Calculations on the tungsten film growth reaction W(CO)6(g) + 6 HCOOH(g) → W(s) + 6 CO2(g) + 6 CO(g) + 6 H2(g) with optB88-vdW//rev-vdW-DF2 (remark: this method missed its lab check, putting depositions too far uphill) yield a reaction energy from total electronic energies of 4.76 eV, a Δ_rG at 200 °C, p_i = 1 bar for every gas of -3.28 eV, a Δ_rG at 300 °C, p_i = 1 bar for every gas of -4.65 eV and a Δ_rG at 400 °C, p_i = 1 bar for every gas of -6.03 eV.
With a collision-limit estimate on PBE0-D3(BJ), we obtain for the gas-phase reaction [ZnMeI]2 → 2 ZnMeI (remark: not checked against measurements) an upper-limit estimate of log10(k_∞ / s⁻¹) at T = 200 °C of 9.9, an upper-limit estimate of log10(k_∞ / s⁻¹) at T = 300 °C of 11.1 and an upper-limit estimate of log10(k_∞ / s⁻¹) at T = 400 °C of 12.0.
With optB88-vdW//rev-vdW-DF2, we obtain for SiI* on Co/Si-terminated CoSi2(110) (remark: the same calculation in rev-vdW-DF2 missed its lab check) a formation energy taking SiH4(g), HI(g) and H2(g) as reference states of -1.63 eV.
With optB88-vdW on rev-vdW-DF2 geometries, we obtain for an ordered monolayer of the thiol C6H6S (R-SH → RS* + H*, R = phenyl, H* on a surface anion) on bare RuO2(110) (2.55 molecules per nm², 1 per cell) (remark: this kind of calculation missed its lab check; r2SCAN+rVV10's magnetism here may be an artefact; such changes were mostly too negative; noisy by about 0.05 eV; without spin, though the layer may be magnetic) a Φ_coated − Φ_uncoated of -1.19 eV.
Calculations on the gas-phase reaction MoH2Cp2 + cyclo[NHSiH2NHSiH2] → MoH(cyclo[NSiH2NHSiH2])Cp2 + H2 (second reactant: a molecular model of a silazane ring of two Si; surface modeled: silicon nitride) with ωB97X-D3(BJ) (remark: a structure keeps a stray imaginary mode) yield an entropy of activation at 298 K and 1 bar (singlet pathway, from separated reactants) of -167.6 J/(mol K) and a ΔZPVE from the separated reactants to the singlet TS of -7.1 kJ mol⁻¹.
With DD-PBE0 on HSE06 geometries, we obtain for tungsten substituting for hafnium neighboring lanthanum substituting for hafnium in m-HfO2 (charge -1, spin 1, about C1 symmetry, nucleus: Hf with 7 O at 2.05 to 2.26 Å, 3.4 Å from the atom with the most spin) a net spin within the atom's Voronoi cell of 0.004 electrons.
With LAK on r2SCAN geometries, we obtain for a Zn atom (with a share of the trapped electrons; neighbours O at 1.91, 1.97 and 2.25 Å; nearest metal Zn at 2.49 Å; 4.9 Å from the defect) at interstitial H (charge -1; as a hydroxyl; nearest metals Zn at 2.5 Å, Zn at 2.5 Å, Zn at 2.8 Å, Zn at 2.9 Å and Ga at 3.0 Å) in amorphous Ga-Zn oxide (Ga:Zn = 1:5) (remark: such values missed their lab check; a learned potential made the glass; metals trap two of the electrons, and in HSE06 such forms are almost never as stable as charge +1; includes a lasting rearrangement of the glass) an electric quadrupole interaction constant C_Q(⁶⁷Zn) of 32.5 MHz and a quadrupolar asymmetry parameter η_Q of 0.25.
With DD-PBE0 on HSE06 geometries, we obtain for a carbon interstitial neighboring scandium substituting for silicon in 4H-SiC (4H polytype, charge 0, spin 1/2, on the quasi-cubic site of Si, about Cs symmetry, nucleus: C with 4 Si at 1.86 to 1.91 Å, 3.49 Å from the atom with the most spin) a ¹³C isotropic hyperfine parameter a_iso of 7.18 MHz, an anisotropic ¹³C HFC A_aniso (A∥ = A_iso + 2A_aniso) of 1.84 MHz and a net spin within the atom's Voronoi cell of 0.015 electrons.
Calculations on a Ga atom (bonded to 5 O; 3.33 Å from the defect) (the higher in coupling of 2 such) at interstitial H (charge +1; as a hydroxyl; nearest metals Ga at 2.3 Å, Ga at 2.5 Å, Ga at 2.6 Å, In at 2.8 Å and In at 2.9 Å) in non-crystalline In-Ga oxide of metal composition In:Ga = 1:2 with r²SCAN (remark: such values missed their lab check; a learned potential made the glass) yield a quadrupole interaction constant C_Q of the ⁷¹Ga nucleus of -9.2 MHz and a quadrupolar asymmetry parameter η_Q of 0.36.
Calculations on a regular O atom near the interface of amorphous SiO2 on rutile SnO2(101) (1.9 Å into the amorphous SiO2 from interface 1, total charge +1, reaction: O-H → H on another O, sought towards the channel's middle) with r²SCAN (remark: one path at one site in one model; not checked against measurements) yield a reaction energy of 0.76 eV.
With optB86b-vdW, we obtain for a stack of two WSSe monolayers with opposing dipoles (Se-W-S/S-W-Se) in the AbA BcB arrangement (4 GPa pressure applied perpendicular to the layers, first letter is the lowest site, anion sites in capitals) (remark: not checked against measurements) an electrostatic potential of the top vacuum region relative to the bottom one of -124.2 mV, an interlayer shear mode (SM) frequency for rigid layers of 25.0 1/cm, a rigid-layer breathing mode frequency of 44.1 1/cm, an energy splitting of the two highest occupied bands at K of 136 meV and an interlayer electrostatic potential difference (top minus bottom, averaged over each layer's atoms) of -123.1 mV.
With PBEsol at r2SCAN's lattice, we obtain for the hydrogen interstitial neighboring phosphorus substituting for silicon in zircon-type ZrSiO4 (charge -2, C1 symmetry, local vibrational mode: the highest of 2, mainly a stretch of P-H) (remark: the structure may be metastable in r2SCAN) a harmonic wavenumber ν̃ of 2400 1/cm.
With r²SCAN, we obtain for Al substituting for W at the (211) twin boundary in C11b WSi2 (one solute atom per 0.85 nm²) (remark: not checked against measurements) a min E_seg vs. substitutional solute in bulk WSi2 (E_seg < 0: segregation favored) of -1.30 eV.
With r²SCAN, we obtain for N on Ge's site next to interstitial O in diamond-cubic Ge [Fd-3m] (at the measured lattice, charge -1, C1 symmetry, local vibrational mode: the 2nd highest of 4) a mode kinetic energy fraction on the defect N of 0.90, a fraction of the mode's kinetic energy on a Ge atom 1.76 Å from the defect's O atom of 0.04, a fraction of the mode's kinetic energy on a Ge atom 1.91 Å from the defect's N atom of 0.04, a mode kinetic energy fraction on the defect O of 0.03 and an angle of the mode eigenvector to a ⟨110⟩ axis at the defect's nitrogen atom of 7 deg.
Calculations on the aqueous oxidation of the Si-H bond of Si-H on the dimer of a nine-atom cage cut from Si(100) and capped with H (a cluster model of silicon) by H2O2 with HF (one-step oxidation mechanism, with 3 additional explicit waters, etchant as a preformed complex at 1 M) with ωB97M-V/SMD//B3LYP-D4 (remark: this method missed its lab check) yield a gas-phase electronic energy component of the Gibbs free energy of activation at 25 °C of 103.5 kJ mol⁻¹, a contribution of implicit solvation to the free energy of activation at 25 °C of -11.4 kJ mol⁻¹, a zero-point energy contribution to the Gibbs free energy of activation at 25 °C of -4.8 kJ mol⁻¹, a thermal contribution to the activation enthalpy (excluding zero-point energy) at 25 °C of 2.3 kJ mol⁻¹ and a −TΔS contribution to ΔG‡ at 25 °C of 49.4 kJ mol⁻¹.
With DD-PBE0 on HSE06 geometries, we obtain for technetium substituting for germanium in rutile GeO2 (charge 0, spin 3/2, about D2h symmetry, nucleus: O with 3 Ge at 1.88 to 1.91 Å, 3.93 Å from the atom with the most spin, mean of 8 alike) an isotropic ¹⁷O hyperfine constant A_iso of -0.66 MHz, an anisotropic ¹⁷O hyperfine coupling constant b (A∥ = a + 2b) of -0.26 MHz, a ¹⁷O nuclear quadrupole coupling e²Qq/h of 7.98 MHz and a net spin within the atom's Voronoi cell of 0.002 electrons.
With r2SCAN+SOC, we obtain for TaIr [Pmma] (remark: not checked against measurements; the lattice has imaginary phonons at 295 K in one or more functionals) an A_FS (sum of spin-up and spin-down) of 32.4 Å⁻², a Fermi velocity averaged over the Fermi surface of 4.94 ×10⁵ m/s and a density of states at the Fermi level of 0.737 states/(eV atom).
With GGA-PBEsol, we obtain for Ti-alloyed polar Pca2₁ HfO2 with Ti on 12.5% of cation sites (in-plane cell vectors of the polar phase's (111) plane scaled by -2% biaxial strain, own orientation of lowest energy, one special quasi-random Hf28Ti4O64 cell) (remark: not checked against measurements) a shortest pseudocubic lattice parameter of 4.941 Å, an intermediate edge length of the pseudocubic cell of 4.980 Å and a longest edge of the pseudocubic cell of 5.158 Å.
With RPBE//rev-vdW-DF2, we obtain for iodine adatom on Si-terminated MoSi2(112) (tetragonal) bearing 1.8 preadsorbed C6H6 groups per square nanometre (periodic surface cell of 1.65 square nanometres) (remark: the same calculation in rev-vdW-DF2 missed its lab check on clean surfaces; an adsorbed state may be short-lived; the clean surface's cell may differ in width) a shift in adsorption energy vs. the clean surface (positive if weaker) of 0.23 eV.
With r²SCAN, we obtain for MgZnO2 (Pmc21) with Si on 6.25% of the Zn sites (1.3×10²¹ cm⁻³) (ordered alloy, periodic array of neutral dopants, at the undoped r2SCAN lattice, no spin-orbit coupling) (remark: the same calculation in HSE06 missed its lab check) a calculated E_g(charged) − E_g(neutral) for the undoped host with as many extra electrons in jellium of -0.061 eV, an absorption-edge upshift ΔE (undoped host + jellium, same electron concentration n) of 1.540 eV, an optical mass of the pristine host at the same free-electron density with compensating jellium of 0.599 m0 and an unscreened plasma frequency of the undoped host with the same number of electrons in a jellium background of 2.47 eV.
Calculations on nickel substituting for aluminum in rhombohedral LaAlO3 (total magnetization (μB): 1 for q = 0, 2 for q = -1) with r2SCAN + one-dimensional multiphonon theory with HSE06 coupling (remark: from an extrapolated curve; other routes probably dominate; such values missed their lab check badly, and real capture can be far faster) yield a direct MPE hole capture cross section at room temperature (initial charge -1) of 2.9e-15 cm².
Calculations on monoclinic (P21/c) Hf0.5Zr0.5O2 with uncompensated vacancies on 3.12% of the O sites (clamped to the polar phase's (111) plane at 0% biaxial strain, in its own lowest orientation, one quasi-random Hf16Zr16O62 cell) with r2SCAN+rVV10 (remark: not checked against measurements; the monoclinic phase is strongly distorted) yield an energy referenced to the polar Pca21 film of 53.0 meV per formula unit.
With transition-state theory on HSE06-D3(BJ)//r2SCAN+rVV10 with a ωB97M-V cluster correction, we obtain for the reaction Si-H* + SiH2Me2 → Si-SiHMe2* + H2 (ligand exchange on a hydrogen-ended surface) on Si(100)-(2×1) with a monolayer of hydrogen (one H on every dimerized Si) (computational cell spanning 1.18 nm^2) (remark: not checked against measurements) a log10 of the reaction rate per free site (s⁻¹) from the gas phase at 1 Torr and 100 °C of -27.0, a log10 of the reaction rate per free site (s⁻¹) from the gas phase at 1 Torr and 200 °C of -20.8, a log10 of the reaction rate per free site (s⁻¹) from the gas phase at 1 Torr and 300 °C of -16.7, a log10 of the reaction rate per free site (s⁻¹) from the gas phase at 1 Torr and 400 °C of -13.7, a log10 of the first-order rate constant in s⁻¹ for barrier crossing from the adsorbed state at 100 °C of -20.5 and a log10 of the first-order rate constant in s⁻¹ for barrier crossing from the adsorbed state at 200 °C of -13.4.
Calculations on the gas-phase reaction Ru(CO)4(NMe3) → Ru(CO)4 + NMe3 with a collision-limit estimate on r2SCAN-D4//PBE0-D3(BJ) (remark: not checked against measurements) yield an upper-limit estimate of log10(k_∞ / s⁻¹) at T = 200 °C of 8.1, an upper-limit estimate of log10(k_∞ / s⁻¹) at T = 300 °C of 10.1 and an upper-limit estimate of log10(k_∞ / s⁻¹) at T = 400 °C of 11.5.
Calculations on Al(CH3)3 adsorbed on Al-terminated RuAl(100) precovered with 11.2 CO per nm² (1.07 nm² cell) with rev-vdW-DF2 (remark: it may split as it lands) yield a sum of net atomic Bader charges over the adsorbate of 0.04 e, an adsorbate-induced work function change of 0.11 eV and a largest harmonic frequency of the adsorbed species of 3018 1/cm.
Calculations on the reaction Sn* + F* + Zn(C2H5)2(g) → Sn(C2H5)* + ZnF(C2H5)(g) at a top Sn atom (originally bonded to 6 F) on SnF4(001) (1.65 nm² cell) with RPBE//r2SCAN+rVV10 (remark: not checked against measurements) yield a ligand-uptake reaction energy of -1.05 eV.
With LAK + Landauer transport, we obtain for Ag at the (11-23)[1-100] symmetric tilt grain boundary in hcp Ru (substituting for Ru, 1.21 solute atoms per nm²) (remark: the same calculation in r2SCAN missed its lab check on pure metals' clean boundaries; may not be converged) a solute-induced increase in specific grain boundary resistance of 0.020 fΩ m², a specific resistance (resistance × area) of 0.676 fΩ m², a mean electron reflectance of 54.2 % and a Landauer conductance per unit cross-sectional area of 0.8010 ×10¹⁵ S/m².
Calculations on ruthenium substituting for zirconium in monoclinic ZrO2 (-3 charge state, S = 1/2, symmetry close to C1) with HSE (remark: this charge is never the stable one) yield a total spin population on the O atoms of 0.12 electrons, a total spin population on the Ru atoms of 0.93 electrons and a total spin population on the Zr atoms of -0.05 electrons.
Calculations on the band of the in-plane vibration of H bonded to three Rh (the higher in wavenumber of 2 such; one mode per cell) at the reacting site before the step Br* + H* → HBr (earlier: HBr dissociates at a bond to H) on bare Rh(111) (1.0 nm² cell) with r2SCAN+rVV10 (remark: such values missed their lab check in r2SCAN+rVV10) yield a band position (harmonic approximation) of 801 1/cm and a harmonic wavenumber with deuterium substituted for hydrogen of 567 1/cm.
With ωB97M-V/SMD//B3LYP-D4, we obtain for HF attack on a GeH(SiH3)2-OH cluster representing SiGe with Ge–O bond rupture in aqueous medium (3 additional explicit H₂O, etchant at 1 mol L⁻¹, associative reaction path) (remark: this method missed its lab check) an effective activation Gibbs energy at 25 °C (maximum rise above the lowest preceding minimum, reactants included) of 61.8 kJ mol⁻¹, a log10 k (Eyring, per bond, k in s⁻¹, 25 °C, 1 M etchant) of 2.0 and an Eyring log(k_2/M⁻¹ s⁻¹) per bond at 25 °C and infinite dilution of 2.0.
Calculations on nucleophilic cleavage of the Si–Br bond in Si(SiH3)3–Br (a cluster model for Si following a halogen etch) by the F⁻ anion in aqueous media (2 additional explicit H₂O, etchant at 1 mol L⁻¹, associative reaction path) with LC-ωPBE-D3(BJ)/SMD//B3LYP-D4 (remark: this method missed its lab check; the change with temperature is unreliable; rough, as its top isn't a saddle) yield a log10 k (Eyring, per bond, k in s⁻¹, 80 °C, 1 M etchant) of 6.9.
With r2SCAN+rVV10//rev-vdW-DF2, we obtain for CH3 on the Ir(111) surface at a hexafluoroacetylacetonate precoverage of 1.9 nm⁻² (1.61 nm² cell, hfac: hexafluoroacetylacetonate) (remark: the same calculation in rev-vdW-DF2 missed its lab check on clean surfaces) an adsorption energy E_ads (negative = bound) of -2.05 eV.